Computed values

Formula	Symmetry	System	Functional	Result	measured
TaNb2N3	#123	-	GGA-PBEsol	E_f -0.77 eV/atom	-
ZrHf2TaN4	#10	lattice fixed to that of ZrTi2TaN4	r²SCAN	avg. NN distance r_NN 2.171 Å; ⟨d⟩ from the Hf site to its 6 NNs 2.173 Å	-
TaTiVSi6	Fmm2	-	LDA	electronic density of states near the Fermi level (within about 0.2 eV) 0.451 states/eV per atom	-
BeHgZn2S4	R3m	+0.75% uniaxial strain along [1-100]	DD-RSH-CAM	calculated VBM–CBM gap 2.47 eV	-
K2Cd2OSe2	#12	-	SevenNet-0 (machine-learned potential)	wavenumber of the lowest-lying optical phonon at the Brillouin zone centre (negative if imaginary) 57.54 cm-1	-
Sr3W2O9	#166	-	GGA-PBEsol	isotropic shear modulus μ (Hill approximation) 66.07 GPa; modulus of elasticity (Hill average) 167.9 GPa; elastic stiffness coefficient c11 239.2 GPa; elastic stiffness coefficient c12 77.87 GPa; elastic stiffness coefficient c13 69.36 GPa	-
EuRhSi	#129	-	SevenNet-0 (machine-learned potential)	isotropic shear modulus μ (Hill approximation) 28.10 GPa; modulus of elasticity (Hill average) 74.46 GPa; elastic stiffness coefficient c11 127.0 GPa; elastic stiffness coefficient c12 73.79 GPa; elastic stiffness coefficient c13 49.43 GPa; elastic stiffness coefficient c33 75.65 GPa	-
SbPO4	Cmcm	-	HSE	D_calc 4.287 g/cm3; avg. NN distance r_NN 1.633 Å; unit cell dimension a 6.840 Å; unit-cell edge length b 6.635 Å; c 7.401 Å; ⟨d⟩ from the Sb site to its 8 NNs 2.478 Å	SbPO4 (P21/m): density = 4.45 g/cm³ (X-ray density)